Simulation summary

Crystal; Symmetry; Case; Functional; Remark; Result; experiment
HfV2WN2; P4mm; (110) surface, 6.5 Å film; DFT-PBEsol; -; density of states within about 0.2 eV of the Fermi energy 0.710 states/eV per atom; -
YAuCuIn; -; (110)-oriented slab, about 10 Å thick, with Pt for the outermost Au; DFT (LDA); doubtful; density of states within about 0.2 eV of the Fermi energy 0.604 states/eV per atom; -
BaIrRh2In4 (10-10); R-3m; 3.9 Å film; DFT (r2SCAN); doubtful; density of states within about 0.2 eV of the Fermi energy 0.545 states/eV per atom; -
Ni5Cu6 (100); C2/m; 12.2 Å film; DFT (r2SCAN); -; density of states within about 0.2 eV of the Fermi energy 1.125 states/eV per atom; -
YNi2Ga; -; (11-20)-oriented slab, about 12 Å thick (on the ordered crystal's own axes), with Sn for the outermost Ga; hybrid DFT (HSE06); -; density of states within about 0.2 eV of the Fermi energy 0.485 states/eV per atom; -
BaAg2 (11-20); P6/mmm; 14.4 Å film; DFT (LDA); -; density of states within about 0.2 eV of the Fermi energy 0.355 states/eV per atom; -
Pd2PtGe2 (100); Cmc2_1; 5.7 Å film; DFT-PBEsol; doubtful; density of states within about 0.2 eV of the Fermi energy 0.522 states/eV per atom; -
ZrTaAg (100); P4/nmm; 6.8 Å film; DFT-PBEsol; -; density of states within about 0.2 eV of the Fermi energy 1.176 states/eV per atom; -
BaIr4Ge6 (001); I-42m; 9.0 Å film; DFT (r2SCAN); -; density of states within about 0.2 eV of the Fermi energy 0.408 states/eV per atom; -
NiCr2S4; C2/m; -; DFT-PBEsol; -; "density of states within about 0.2 eV of the Fermi energy 0.510 states/eV per atom; spin polarisation near the Fermi level 45.13 %; largest atomic spin magnetic moment 2.239 Bohr magnetons"; ordered moment 2 μB (monoclinic, for Cr, neutron diffraction)
Sc5Pd4Zn; P4/mmm; -; r²SCAN+rVV10; -; density of states within about 0.2 eV of the Fermi energy 0.639 states/eV per atom; -
Eu2PBr; R-3m; -; BEEF-vdW; -; "density of states within about 0.2 eV of the Fermi energy 1.789 states/eV per atom; avg. Fermi velocity vF 0.473 10⁵ m/s; spin polarisation near the Fermi level 98.57 %; largest atomic spin magnetic moment 6.619 Bohr magnetons"; -
Mg3Sc3Pd2Au; -; (10-10)-oriented slab, about 12 Å thick (on the ordered crystal's own axes), with Ca for the outermost Mg; hybrid DFT (HSE06); -; density of states within about 0.2 eV of the Fermi energy 0.604 states/eV per atom; -
Ca5Au4Ge; P4/mmm; (110) surface, 10.0 Å film; hybrid DFT (HSE06); -; density of states within about 0.2 eV of the Fermi energy 0.482 states/eV per atom; -
Zr3Ni; Cmcm; -; DFT-PBEsol; -; "density of states within about 0.2 eV of the Fermi energy 1.071 states/eV per atom; modulus of rigidity (Hill average) 35.59 GPa; VRH Young's modulus 96.63 GPa; polycrystalline Poisson's ratio ν (Hill average) 0.357; longitudinal wave speed cL in a polycrystal 4.719 km s⁻¹; polycrystalline shear wave velocity 2.224 km s⁻¹"; -
Cr2Pt6B; Fm-3m; (111) surface, 13.8 Å film; DFT (r2SCAN); -; "density of states within about 0.2 eV of the Fermi energy 0.901 states/eV per atom; spin polarisation near the Fermi level 45.96 %; largest atomic spin magnetic moment 3.755 Bohr magnetons"; -
YPd2Si2 (100); I4/mmm; 10.2 Å film; DFT (r2SCAN); -; density of states within about 0.2 eV of the Fermi energy 0.549 states/eV per atom; -
eta-AuSn4; Ccce; (010) surface, 17.6 Å film; BLYP; doubtful; density of states within about 0.2 eV of the Fermi energy 0.530 states/eV per atom; -
Co2Ni2Cu; -; (10-10)-oriented slab, about 8 Å thick (on the ordered crystal's own axes); HSE12s; -; "density of states within about 0.2 eV of the Fermi energy 0.225 states/eV per atom; spin polarisation near the Fermi level 7.31 %; largest atomic spin magnetic moment 2.521 Bohr magnetons"; -
MgAgBi (110); F-43m; 16.4 Å film; MVS; -; density of states within about 0.2 eV of the Fermi energy 0.127 states/eV per atom; -
CuO2Br; R-3m; -; DFT (r2SCAN); -; "density of states within about 0.2 eV of the Fermi energy 0.491 states/eV per atom; avg. Fermi velocity vF 3.686 10⁵ m/s; spin polarisation near the Fermi level -24.70 %; largest atomic spin magnetic moment 0.667 Bohr magnetons"; -
Mg4NbRh5 (110); P4/mmm; 8.8 Å film; DFT-PBEsol; -; density of states within about 0.2 eV of the Fermi energy 0.690 states/eV per atom; -
La3Cu2Zn7 (100); C2/m; 8.8 Å film; DFT (r2SCAN); -; density of states within about 0.2 eV of the Fermi energy 0.689 states/eV per atom; -
IrPtGe2 (010); P2_1/m; 7.4 Å film; DFT-PBEsol; -; density of states within about 0.2 eV of the Fermi energy 0.521 states/eV per atom; -
Ca2Mg2Cu; R-3m; -; DFT (r2SCAN); -; density of states within about 0.2 eV of the Fermi energy 0.484 states/eV per atom; -
ReOF2; C2/m; 2D slab, 2 layers; rVV10; -; density of states within about 0.2 eV of the Fermi energy 0.239 states/eV per atom; -
Sc2Ru3Al (010); Cmmm; 13.1 Å film; hybrid DFT (HSE06); -; density of states within about 0.2 eV of the Fermi energy 0.496 states/eV per atom; -
Sr5AgO6 (010); C2/m; 5.3 Å film; hybrid DFT (HSE06); -; density of states within about 0.2 eV of the Fermi energy 0.250 states/eV per atom; -
NiSnSb; Pmn21; (100) surface, 10.3 Å film; r²SCAN+rVV10; -; density of states within about 0.2 eV of the Fermi energy 0.518 states/eV per atom; -
YbTl3; Pm-3m; (111) surface, 10.9 Å film; DFT-PBEsol; doubtful; density of states within about 0.2 eV of the Fermi energy 0.695 states/eV per atom; -
CaLa2Ni2 (100); Cmmm; 8.3 Å film; HISS; -; density of states within about 0.2 eV of the Fermi energy 0.702 states/eV per atom; -
Ti5CuAl4 (101); P4/mmm; 11.1 Å film; hybrid DFT (HSE06); -; density of states within about 0.2 eV of the Fermi energy 0.544 states/eV per atom; -